Simulation summary

CuNaO2 (C2/m) by r²SCAN → hole mass in the heaviest direction 19.165 mₑ, holes' distance to the next band at their edge 1.47 eV, mean mass of the heavier carrier 3.11 mₑ
Na4CuAgSb2 (C2/m), temperature: 300, doping: 18 by a relaxation time of 10 fs in r2SCAN with spin-orbit coupling → peak power factor with electrons at 300 K for 10 fs 3.4 μW/(cm K²), peak power factor with holes at 300 K for 10 fs 10.3 μW/(cm K²)
LiS2Y (P-3m1) by r²SCAN → net moment 0.00 μB per atom
GaOsRuV (F-43m) by r²SCAN → net moment 0.00 μB per atom
BrIO2Sb2 (Cm) by r2SCAN with spin-orbit coupling → share of the conduction edge's spins on one axis in r2SCAN 89 %, spin splitting at the conduction edge in r2SCAN 22 meV, spin splitting at the valence edge in r2SCAN 188 meV, linear coefficient of the conduction edge's spin splitting in r2SCAN 0.25 eV Å, valley splitting of the valence edge in r2SCAN 188 meV
BaSr2Ca (Fm-3m) by PBEsol with the coupling to phonons → Sommerfeld coefficient γ 7.37 mJ/(mol K²)
InO6Pb2Sb (R3) by r²SCAN → volume 13.8 Å³ per atom
Al2BaO8Si2 (P-3) by r²SCAN → net moment 0.00 μB per atom